Computed values

According to rev-vdW-DF2, Hf_ad on free-standing ML 2H-MoS<sub>2</sub> (remark: the same atoms are lower as another defect; not checked against measurements) has a q = 0 formation energy w.r.t. hcp Hf of 3.57 eV.